Within PBEsol+DMFT, Cu4S3O [I-42m] (at 7.5 GPa) is found to have a largest lasting moment of a d shell in the paramagnet of 0.027 μB, a largest instantaneous moment of a d shell of 0.540 μB and a mass enhancement of the quasiparticles of 1.035. Within DFT (r2SCAN), MnCuN [P4/nmm] (P = 12 GPa) (remark: without LO-TO splitting) is found to have a top optical phonon of 583 cm-1. TaMoVCrC2 [P4mm] was studied in PET-OMat-S (machine-learned potential) (remark: without LO-TO splitting), where its top optical phonon equals 653 cm-1. Within M06-SX, NaZnSeH [R-3m] (-0.75% equibiaxial strain in (11-20)) is found to have a calculated smallest direct gap of 3.671 eV. CaTa2O6 [C2/m] was studied in PET-OMAD-S (machine-learned potential) (remark: without LO-TO splitting), where its top optical phonon equals 844 cm-1. Within DFT (r2SCAN), LaZrBiO6 [P312] is found to have a density of 6.475 g/cm³, a mean distance to the nearest neighbour of 2.147 Å, a lattice constant a of 5.546 Å, a lattice constant c of 5.151 Å and a mean distance from the Bi site to its 6 nearest neighbours of 2.106 Å. BaNiSn3 [I4mm] (+1% equibiaxial strain in (001)) was studied in vdW-DF-cx, where its volume equals 25.3 Å³/atom. Within r2SCAN+rVV10, CoRhAs2 [Pmn21] is found to have an energy of formation of -0.33 eV/atom. Cu3CdZn2S6 [P3m1] was studied in MACE-MPA-0 (machine-learned potential) (remark: without LO-TO splitting), where its top optical phonon equals 320 cm-1. BaCaNi2Ru2Ge4 [C222] was studied in optB88-vdW, where its density of states within about 0.2 eV of the Fermi level equals 0.414 states/eV per atom. Ta2CoRu5 [I4/mmm] was studied in PBEsol+DMFT, where its largest lasting moment of a d shell in the paramagnet equals 0.357 μB, its largest instantaneous moment of a d shell equals 1.541 μB and its mass enhancement of the quasiparticles equals 1.281. Within DFT (PBEsol), La2PbSnO6 [R-3] is found to have an energy of formation of -2.47 eV/atom. W2RuPt [I4/mmm] was studied in DFT (r2SCAN), where its resistivity from phonons at 300 K (in the basal plane) equals 9.308 μΩ cm, its resistivity from phonons at 300 K (along c) equals 12.15 μΩ cm, its electron-phonon coupling constant λ equals 0.400 and its electrons' mean free path at 300 K equals 10.94 nm. Within DFT (LDA), ZrCu2Ni2Ga [Imm2] is found to have a density of states within about 0.4 eV of the Fermi level of 0.582 states/eV per atom. YScAl2Ge2 [Pm] was studied in DFT (LDA), where its density of states within about 0.4 eV of the Fermi level equals 0.326 states/eV per atom. Mg2Ru3In [Cmmm] was studied in hybrid DFT (HSE06), where its calculated band gap equals 0.00 eV.